Simulation summary

## TlYTe4 (thallium yttrium telluride) (I4/mcm, tetragonal), start: r²SCAN, carriers: electrons
G0W0 from r2SCAN results
me* (G0W0, lightest direction): 0.30 m₀
largest principal electron effective mass (G₀W₀): 1.39 m₀
assured electron density-of-states effective mass (G0W0): 1.59 m₀
n-type Fermi surface complexity factor Nv*K* from G0W0: 7.8
assured G₀W₀ conduction-band complexity factor: 7.8